DFT results

Within r²SCAN, intermetallic MgPd6Zn (space group P4/mmm, #123) is found to have an intensity reflection coefficient at 450 nm of 64 %, an intensity reflection coefficient at 550 nm of 60 %, an intensity reflection coefficient at 633 nm of 58 % and an intensity reflection coefficient at 650 nm of 59 %.

Within r²SCAN, intermetallic Hf2CrRh (space group P4/mmm, #123) is found to have an intensity reflection coefficient at 450 nm of 45 %, an intensity reflection coefficient at 550 nm of 47 %, an intensity reflection coefficient at 633 nm of 51 % and an intensity reflection coefficient at 650 nm of 52 %.

YTe2 (yttrium telluride) (space group C2/m, #12) was studied in r²SCAN+rVV10, where its intensity reflection coefficient at 450 nm equals 37 %, its intensity reflection coefficient at 550 nm equals 37 %, its intensity reflection coefficient at 633 nm equals 37 % and its intensity reflection coefficient at 650 nm equals 37 %.

Within r²SCAN, intermetallic Ti2Au6Zn (space group C2/m, #12) is found to have an intensity reflection coefficient at 450 nm of 55 %, an intensity reflection coefficient at 550 nm of 49 %, an intensity reflection coefficient at 633 nm of 53 % and an intensity reflection coefficient at 650 nm of 53 %.

CoRhAl2 (space group P4/mmm) was studied in r²SCAN, where its intensity reflection coefficient at 450 nm equals 45 %, its intensity reflection coefficient at 550 nm equals 46 %, its intensity reflection coefficient at 633 nm equals 50 % and its intensity reflection coefficient at 650 nm equals 50 %.

Within r²SCAN, MgPdSn (space group Pnma) is found to have an intensity reflection coefficient at 450 nm of 47 %, an intensity reflection coefficient at 550 nm of 58 %, an intensity reflection coefficient at 633 nm of 66 % and an intensity reflection coefficient at 650 nm of 67 %.

intermetallic CaInGa (space group C2/m, #12) was studied in r²SCAN, where its intensity reflection coefficient at 450 nm equals 62 %, its intensity reflection coefficient at 550 nm equals 61 %, its intensity reflection coefficient at 633 nm equals 57 % and its intensity reflection coefficient at 650 nm equals 56 %.

Within r²SCAN, intermetallic SrMg9Pt2 (space group I41/amd, #141) is found to have an intensity reflection coefficient at 450 nm of 66 %, an intensity reflection coefficient at 550 nm of 72 %, an intensity reflection coefficient at 633 nm of 74 % and an intensity reflection coefficient at 650 nm of 74 %.

Within r²SCAN, intermetallic PuSn3 (space group Pm-3m, #221) is found to have an intensity reflection coefficient at 450 nm of 63 %, an intensity reflection coefficient at 550 nm of 71 %, an intensity reflection coefficient at 633 nm of 71 % and an intensity reflection coefficient at 650 nm of 71 %.

V3Ru4Ge (vanadium ruthenium germanide) (space group R-3m, #166) was studied in r²SCAN, where its intensity reflection coefficient at 450 nm equals 59 %, its intensity reflection coefficient at 550 nm equals 62 %, its intensity reflection coefficient at 633 nm equals 63 % and its intensity reflection coefficient at 650 nm equals 64 %.

Within r²SCAN, Mg5Bi (space group R32) is found to have an intensity reflection coefficient at 450 nm of 82 %, an intensity reflection coefficient at 550 nm of 83 %, an intensity reflection coefficient at 633 nm of 83 % and an intensity reflection coefficient at 650 nm of 83 %.

Ti4RhN2 (space group Cmcm) was studied in r²SCAN, where its intensity reflection coefficient at 450 nm equals 47 %, its intensity reflection coefficient at 550 nm equals 51 %, its intensity reflection coefficient at 633 nm equals 58 % and its intensity reflection coefficient at 650 nm equals 58 %.